First-principles data

RuCo<sub>8</sub> [I4/mmm] by PBEsol+DMFT → calculated bandgap energy 0.0 eV
Cd8SeTe7 [P-4m2] by HSE06 hybrid DFT → calculated bandgap energy 1.4 eV
KCa2InBr6 [R3] by HSE06 hybrid DFT → calculated bandgap energy 4.4 eV
ordered Zn<sub>0.5</sub>Cd<sub>0.5</sub>O [P4/mmm], +3.6% [001] uniaxial strain by HSE06 hybrid DFT (remark: doubtful) → calculated bandgap energy 0.8 eV
MnRh2Ti [Fm-3m], on the lattice of MnRh2Ga by HSE06 hybrid DFT → calculated bandgap energy 0.0 eV
BaCu<sub>3</sub>O<sub>4</sub> [Cmmm], biaxially strained by +3% in the (010) plane by r2SCAN meta-GGA → calculated bandgap energy 0.5 eV
Cs3O4F [I4/mmm] by HSEsol → calculated bandgap energy 0.0 eV
Ca<sub>6</sub>ZrSe<sub>8</sub> [Fm-3m], biaxially strained by +2.4% in the (111) plane by HISS → calculated bandgap energy 2.9 eV
Na<sub>3</sub>TeF [Pm-3m], +2.4% [111] uniaxial strain by SCAN0 → calculated bandgap energy 4.2 eV
Ta<sub>3</sub>AlB<sub>8</sub> [P6/mmm] by HSE06 hybrid DFT → calculated bandgap energy 0.0 eV
cotunnite-type CaH2 [Pnma] by PBEsol+D3 → calculated bandgap energy 2.8 eV
YAgTe<sub>2</sub> [P3m1] by r2SCANh → calculated bandgap energy 1.8 eV
NaLiV<sub>2</sub>S<sub>4</sub> [P-3m1] by HSE12 → calculated bandgap energy 1.0 eV
LaInO3 [P63/mmc], at 8 GPa by PBEsol0 → calculated bandgap energy 4.4 eV
ordered Mg<sub>0.25</sub>Hg<sub>0.75</sub>Se [P-43m] by HSE06 hybrid DFT → calculated bandgap energy 0.7 eV
antimony(III) oxide fluoride (SbOF) [P2<sub>1</sub>] by r2SCAN50 → calculated bandgap energy 6.8 eV
Ru<sub>4</sub>NiPdAl<sub>4</sub> [Amm2], -0.5% [001] uniaxial strain by MS-PBEl → calculated bandgap energy 0.0 eV
Ti<sub>2</sub>Mo [C2/m] by HSE06 hybrid DFT → calculated bandgap energy 0.0 eV
Hf<sub>2</sub>CrN [Immm] by PBEsol+SOC → calculated bandgap energy 0.0 eV
Cr<sub>2</sub>Ni [Fmmm], keeping the Nb<sub>2</sub>Ni lattice by r2SCAN meta-GGA → calculated bandgap energy 0.0 eV
LiVF<sub>6</sub> [C2/m], +2.4% [001] uniaxial strain by HSE06 hybrid DFT → calculated bandgap energy 5.0 eV
Al<sub>2</sub>BPAs<sub>2</sub> [P3m1], at 12 GPa by DFT (PBEsol) (remark: doubtful: the gap is so narrow that the bands may be crossed or inverted) → calculated bandgap energy 0.0 eV
NaH<sub>4</sub>WNS<sub>4</sub> [I-4] by GW (G0W0@r2SCAN) → calculated bandgap energy 3.7 eV
AlB2-type niobium diboride [P6/mmm] by sX-LDA → calculated bandgap energy 0.0 eV; vs experiment: band gap 0 eV (AlB2 type, a metal, no gap)
PbAsO<sub>2</sub>I [Cmcm] by GW (G0W0@HSE06) → calculated bandgap energy 3.2 eV
InAl<sub>2</sub>P<sub>3</sub> [Immm] by HSE06 hybrid DFT → calculated bandgap energy 0.0 eV
BaLa2HfO6 [R3] by RS-DDH → calculated bandgap energy 6.1 eV
ordered Nb<sub>3</sub>Mo<sub>0.5</sub>W<sub>1.5</sub> [Amm2] by SG4 → calculated bandgap energy 0.0 eV
Al<sub>7</sub>P<sub>3</sub>As<sub>3</sub>Sb [R3m] by DFT-LDA → calculated bandgap energy 0.2 eV
tungstic oxide (WO<sub>3</sub>) [P2<sub>1</sub>/c] by WC → calculated bandgap energy 1.5 eV; vs experiment: WO3 (phase not stated): band gap 2.6 eV (direct)
B3P2Sb [P-4m2] by r2SCANh → calculated bandgap energy 0.9 eV
Ta4Rh4Ga2BiSb [I-4] by r2SCAN meta-GGA → calculated bandgap energy 1.0 eV